PdPtIn2F12 in C2/m was studied in SevenNet-0 (machine-learned potential) (remark: doubtful: it includes the strain energy of another functional's geometry), where its energy of mixing from PtInF6 and PdInF6 in the C2/m structure equals 12.32 meV/atom.